Calculated properties

r2SCAN+rVV10 run on beryllium and zirconium co-doped zinc blende AlN, 12.5 at.% Be and 12.5 at.% Zr on the cation sublattice, zero stress, one Al36Be6Zr6N48 special quasirandom structure (SQS) finished: CN_eff(N) = 3.9, average bond length of N = 1.902 Å
LC-ωPBE-D3(BJ)/SMD//B3LYP-D4 run on the aqueous cleavage of the Ge-Si bond of GeH2(SiH3)-SiH3 (a cluster model of SiGe) by water, 2 further explicit waters, in pure water, direct path with no adduct (remark: this method missed its lab check; ωB97M-V's barriers for Ge and SiGe are far above those from measured etch rates) finished: ΔG‡(25 °C, largest rise from reactants or any earlier minimum) = 224.0 kJ mol⁻¹, log10(k_Eyring/s⁻¹) per bond at 25 °C in pure water = -26.4
DFT (r2SCAN) run on Te_P-doped InAlP2 (P-4m2) at 1.56% site fraction, 3.4×10²⁰ Te/cm³, ordered-alloy model without spin-orbit coupling, periodic arrangement of neutral dopant atoms, undoped bulk r2SCAN cell dimensions (remark: not checked against measurements) finished: Ec(0.21 of Γ→Z) − E_CBM in the undoped host = 0.133 eV, change on doping in the energy of the conduction valley at 0.21 of the way from Γ to Z relative to the band edge = 0.011 eV, Ec(R) − E_CBM in the undoped host = 0.264 eV, Δ energy of the R conduction valley above the CBM, doped vs. undoped = 0.014 eV
hybrid DFT (HSE06) run on bixbyite O3Y2, Sb on the Y site (Sb_Y), charge -3, spin 1/2, on the Y site with 6 O at a mean 2.28 Å, about C2 symmetry, nucleus: O with 1 Sb at 2.15 Å and 3 Y at 2.15 to 2.18 Å, 2.15 Å from the atom with the most spin, mean of 2 alike (remark: this charge is never the stable one) finished: isotropic hyperfine parameter a for ¹⁷O = -24.3 MHz, A_dip(¹⁷O) (A∥ = A_iso + 2A_dip) = -13.1 MHz, e²qQ/h for ¹⁷O = -2.22 MHz, asymmetry of the EFG tensor = 0.35, Voronoi spin population of the atom = 0.091 electrons, PAW-sphere s spin population of the atom = 0.003 electrons
r2SCAN+rVV10//rev-vdW-DF2 run on the reaction CH3CH2I* → CH3CHI* + H* on Ru(0001) precovered with 1.9 (MeCp) per nm², 1.59 nm² cell (remark: not checked against measurements; an adsorbed state may be short-lived) finished: energy change of the surface reaction, each species adsorbed on its own = 1.36 eV
DD-RSH-CAM run on tetragonal ordered Mg0.5Zn0.5Se [P-4m2], Be on the Mg site (Be_Mg), alloy with an ordered atomic arrangement (remark: a charge may not be stable) finished: (0/+2) level relative to the valence band maximum = 0.28 eV, (0/+2) level's depth below the conduction band minimum = 3.48 eV
r2SCAN with semicore states run on amorphous In-Ga oxide (In:Ga = 3:1), In atom (bonded to 5 O at 2.04 to 2.20 Å), defect-free, quenched sample 6 (remark: such values missed their lab check, which had only other elements; a learned potential made the glass) finished: C_Q(¹¹⁵In) = 308 MHz
ωB97M-V//ωB97X-D3(BJ) run on the reactant complex of the gas-phase ligand exchange ReF6 + AlH3 → ReHF5 + AlH2F, doublet (remark: not checked against measurements; strong spin-orbit coupling is left out) finished: H_rel (298 K, separated reactants as zero) = -22.9 kJ mol⁻¹
PBEsol on r2SCAN+rVV10 geometries run on freestanding Ga2O3 membrane with (100) faces and 6 cation layers, taken from the β polymorph (C2/m), indexed on a 12.2 × 3.0 × 5.8 Å cell, 2×1 cell, bare, doped with 1 Mg for Ga and 1 interstitial H per 35 Å² cell, dopants in the outermost cation layer (remark: not checked against measurements) finished: solution energy (taking up rock-salt MgO and H2O and giving off β-Ga2O3) = -0.456 eV per Mg, vacuum-level step change ΔΔE_vac (doped minus undoped, dopant side minus opposite side) = -1.13 eV
DFT (r2SCAN) run on Mg-for-Ti substitution in amorphous Ru50Ti50, averaged over the different sites (remark: this method missed its lab check; a learned potential made the glass; only 1 site gave a value; sites were chosen for an easy hop of the host's atom) finished: excess activation energy of vacancy-mediated hopping over Ti's own (hop barrier difference less vacancy binding) = -0.63 eV
RPBE run on a single W adatom at an A step (with a square microfacet) of Rh(111) (remark: the same calculation in r2SCAN+rVV10 missed its lab check on barriers; the adatom is metastable, as it's lower once it enters or rearranges the surface) finished: hopping activation energy on the upper side of the step, on the terrace = 0.412 eV, diffusion barrier for hopping along the lower step edge = 0.857 eV, barrier for adatom descent by rolling over the step edge, from the upper-edge site = 1.278 eV, Ehrlich–Schwoebel barrier for hopping (step-descent saddle energy minus terrace saddle energy) = 0.991 eV, interlayer diffusion barrier by the exchange (push-out) mechanism, from the upper step edge = 0.188 eV, excess energy of the exchange-descent transition state over the terrace-diffusion transition state = -0.098 eV
DFT (r2SCAN) run on 4H-CSi [P6_3mc], Mg on the Si site next to antisite Si on the C sublattice (Mg_Si–Si_C), 4H polytype, charge +3, Cs symmetry, atom: the defect's Si, with 4 C, 1 Mg and 3 Si as neighbours finished: maximum eigenvalue of the atom's 3×3 on-site Hessian block (all other atoms frozen) = 32.2 eV/Å², on-site force constant along the intermediate principal axis (all other atoms fixed) = 28.6 eV/Å², minimum principal value of the onsite force-constant tensor Φii (all other atoms clamped) = 23.7 eV/Å²
binary-encounter-Bethe (BEB) theory on G0W0 levels//ωB97X-D3(BJ) run on gaseous TeMe(NHtBu), name: (tert-butylamido)(methyl)tellurium (remark: this method missed its lab check) finished: total electron-impact ionization cross section at the peak = 23.5 Å²
DFT (r2SCAN) run on amorphous indium-zinc oxide (1:5 In:Zn), O atom (bonded to 4 Zn; 3.39 Å from the defect) at an O vacancy holding one H (charge +1; as H on metal; the missing O was bonded to 4 Zn; nearest metals Zn at 1.9 Å, Zn at 1.9 Å, Zn at 2.1 Å, Zn at 2.6 Å and Zn at 3.2 Å) (remark: not checked against measurements; a learned potential made the glass; without the cell's charged background, about 0.2 eV higher per unit of positive charge; with the core hole its sign may differ) finished: O 1s BE shift (initial state only) vs. mean O BE of the defect-free film = 0.37 eV, initial-state O 1s core-level shift (CLS) from the same atom's binding energy in the pristine structure = 0.10 eV
DD-PBE0 on HSE06 geometries run on rutile O2Sn, Zn on the Sn site (Zn_Sn), charge -1, spin 1/2, about Cs symmetry, nucleus: Zn with 6 O at 2.01 to 2.28 Å, part of the defect, 2.28 Å from the atom with the most spin finished: CQ(⁶⁷Zn) = 10.4 MHz, Voronoi spin population of the atom = -0.003 electrons
PBEsol on r2SCAN+rVV10 geometries run on Ruddlesden-Popper Sr4Ti3O10 with 1 K for Sr and 1 Ta for Ti in 2 formula units, lowest arrangement found, stress-free, space group C2, the ideal Ruddlesden-Popper cell's axes a ≤ b (remark: this method missed its lab check) finished: ε∞ along a = 5.45, ε^∞_bb = 5.45, ε∞ along c = 5.01
r2SCAN with HSE06 band edges + a hydrogenic model with r2SCAN's band mass run on Aurivillius-phase SrBi2Ta2O9 [Cmc21], interstitial Li, in the growth that favours it most, with chemical potentials relative to the elements of -2.27 eV for Li (remark: a lower state may be missing; not checked against measurements) finished: charge-state 0 formation energy (EF at the VB maximum) = 2.11 eV
PBEsol on HSE06 geometries run on wurtzite AlN [P6_3mc], O on the N site next to Zr on the Al site (O_N–Zr_Al), charge +1, spin 1/2, about Cs symmetry, nucleus: Al with 4 N at 1.86 to 1.93 Å, 2.95 Å from the atom with the most spin, mean of 2 alike (remark: the isotropic part lacks core polarization) finished: ²⁷Al isotropic hyperfine coupling constant = 8.67 MHz, axial part b of the aluminum-27 hyperfine interaction (A∥ = A_iso + 2b) = -0.51 MHz
ωB97M-V/SMD//B3LYP-D4 run on acid hydrolysis of the Ge–O bond in the GeO2 cluster model Ge(OH)3-OGe(OH)3 by aqueous H3O⁺, associative pathway, 4 additional explicit waters, etchant concentration 1 mol/L (remark: this method missed its lab check; probably too high, as the hydronium must stay beside the bond) finished: Gibbs free energy of the reactant complex relative to the separated reactants at 25 °C = 18.4 kJ mol⁻¹, Gibbs free energy change at 25 °C from the separated reactants to transition state 1 (Ge-O bond-forming step) = 38.5 kJ mol⁻¹, free-energy difference at 25 °C (first intermediate, an adduct, minus separated reactants) = 34.7 kJ mol⁻¹, Gibbs energy ΔG of the 2nd intermediate (addition complex) relative to the infinitely separated reactants at 25 °C = 37.8 kJ mol⁻¹, G_rel of the 3rd intermediate (adduct, T = 25 °C, zero at isolated reactants) = 42.6 kJ mol⁻¹, relative Gibbs energy of TS4 (Ge-O bond breaking, 25 °C, separated reactants set to zero) = 44.0 kJ mol⁻¹
LDA on r2SCAN+rVV10 geometries run on tetragonal (P4mm) PbTiO3(001) sandwiched between short-circuited Fe(001) electrodes, 17 cation-containing layers, TiO2 facing the electrodes, body-centred cubic Fe strained into registry with the film, atomically abrupt, monodomain (remark: the same calculation in r2SCAN+rVV10 missed its lab check; carriers spilled into the film in r2SCAN+rVV10, so barriers and fields reflect a pinned band edge, not the interface; electrons in the film probably pin an interface's barrier; includes any change in the interface's bonding) finished: ferroelectric modulation of the electron barrier height (polarisation away from minus towards the electrode) = 0.50 eV
DFT (PBEsol) run on SiO2 (amorphous, surface OH: 4.1 nm⁻²), band of the bend of OH bonded to Si (mixed with the motion of the slab's own bonds; the higher in wavenumber of 2 such; one mode per cell) at the reacting site before the step O-H* + Si2Cl6 → O-Si(SiCl3)Cl2* + HCl (SiCl3 = trichlorosilyl), 1.5 nm² surface cell (remark: not checked against measurements; one small patch, and a learned potential made the glass; less sure, as it couples to atoms that were held) finished: IR intensity per cell from the dynamic dipole normal to the surface = 76 km/mol
hybrid DFT (HSE06) run on B-Nb2O5 [C2/c], Rh on the Nb site (Rh_Nb), μi = μi(pure element) for every species (remark: a hybrid suits this metal reservoir poorly; not checked against measurements) finished: ΔHf (EF = E_VBM + Eg/2) = 8.32 eV, equilibrium charge state for a mid-gap Fermi level = -2 e, charge-state +1 formation energy (EF at the VB maximum) = 7.65 eV, charge-state 0 formation energy (EF at the VB maximum) = 8.74 eV, charge-state -1 formation energy (EF at the VB maximum) = 10.55 eV, charge-state -2 formation energy (EF at the VB maximum) = 12.40 eV
harmonic transition-state theory on optB88-vdW//rev-vdW-DF2 run on elementary step SiH2Cl2(ads) → SiH2Cl(ads) + Cl(ads) on CO-precovered (5.7 nm⁻²) δ-Ni2Si(100) with Ni termination, indexed in the b < a < c setting, supercell area of 1.05 nm² (remark: the same calculation in rev-vdW-DF2 missed its lab check on clean surfaces' barriers; the layer rearranges into a higher form than its reference, and a lower one may exist; an adsorbed state may be short-lived; the barrier may be too high, as the path starts above the reactants' lowest state; the saddle has no imaginary mode on a rigid slab; the barrier may be too low, as DFT didn't follow the whole path) finished: log10 of the forward rate constant in s⁻¹ at 200 °C = 2.7, log10 of the forward rate constant in s⁻¹ at 300 °C = 4.5, log10 of the forward rate constant in s⁻¹ at 400 °C = 5.7
optB88-vdW//rev-vdW-DF2 run on loss of one O atom from adsorbed CH3CCHC(CH3)O to the surface, forming CH3CCHCCH3* and O*, on Al-terminated NiAl(100) (remark: the same calculation in rev-vdW-DF2 missed its lab check; a lower path, on which other bonds change too, may exist) finished: activation energy from the adsorbed reactant = 0.33 eV